Calculated properties

polar Pca2₁ ZrO2 containing Yb on 18.8% of cation sites together with compensating O-site vacancies on 4.69% of O sites, unstressed, disorder represented by a single Zr26Yb6O61 quasirandom cell
functional: r2SCAN+rVV10
remark: the polar phase is strongly distorted
crystal volume per cation-sublattice site: 34.40 Å3
average anion off-centring along the polar direction, relative to the fluorite sites: 0.170 Å

P42/nmc tetragonal ZrO2, Tm on 12.5% of cation sites, compensating O vacancies on 3.12% of O sites, unstressed, disorder represented by a single Zr28Tm4O62 quasirandom cell
functional: r2SCAN+rVV10
crystal volume per cation-sublattice site: 33.73 Å3